According to RPBE, Pt diffusion along the coincidence interface of Ru(0001) with Ti-terminated TiN(111) (matched at 16:13 surface cells, rotated by 13.9°, TiN strained by 0.3% and 0.3%) (remark: the same calculation in r2SCAN missed its lab check; an idealized interface) has a Pt_Ru–V_Ru pair migration barrier along [2-1-10] of 2.25 eV and a Pt_Ru–V_Ru pair migration barrier along [01-10] of 2.25 eV.